Calculated properties

BaOsBiO6 (P312), neutral Cu interstitial, 27-atom cell, from the pure elements / OFR2 (remark: doubtful: it includes the strain energy of another functional's geometry) / defect formation energy 1.72 eV
SnHfS$_4$ (P2$_1$/m) / HSE06+D3 / calculated band gap 2.11 eV
Sc5Se4S (I4/m) / WC / calculated band gap 0.00 eV
NiCu (Pmma) / PBEsol / volume 10.8 Å³/atom
Zn$_4$ScLa$_3$ (P4/mmm) / PBEsol / volume 23.1 Å³/atom
CdHg2S3 (Imm2), (100) surface, 12.4 Å film / HISS (remark: doubtful: it includes the strain energy of another functional's geometry) / surface energy 0.31 J/m2
Rh2AgGa2 (P4/mbm), (100) surface, 3.5 Å film / HSEsol / density of states within about 0.2 eV of the Fermi level 0.304 states/eV per atom
CuAg$_7$ (P4/mmm), neutral missing Ag atom (site 2 of 4), 32-atom cell, Cu-rich / r2SCAN / defect formation energy 0.85 eV
Sc3AuO6 (P-1) / PBEsol / volume 11.3 Å³/atom
Pd$_5$Se (C2/m) / PBEsol / bulk modulus 177 GPa
Ga$_2$PdY$_3$Mg$_3$ (P31m), La-on-Y substitution, 1 in 9 / HSE06 / substitution energy 0.24 eV
AuPd$_2$Ca$_4$ (R$\bar{3}$m) / PBEsol / volume 24.5 Å³/atom
NiRu$_2$B$_2$ (P4/mbm), Co-on-Ru substitution, 1 in 16 / r2SCAN / lattice constant a 5.354 Å / lattice constant c 3.333 Å / mean distance from the doped site to its 15 nearest neighbours 2.503 Å / change in volume per atom -0.782 %
ZrNi2In5 (I4/mmm) / r2SCAN / density of states within about 0.2 eV of the Fermi level 0.359 states/eV per atom
tristrontium dibismuthide (R$\bar{3}$c) / r2SCAN+SOC (remark: doubtful) / hole mass (harmonic mean over directions) 0.264 m_e
Sn$_4$Pb$_4$Se$_2$Te$_3$S$_3$ (C2/m) / LDA (remark: doubtful: it includes the strain energy of another functional's geometry) / energy of mixing from Pb2Sn2SeTe3 and Pb2Sn2SeS3 in the Cmmm structure 23.09 meV/atom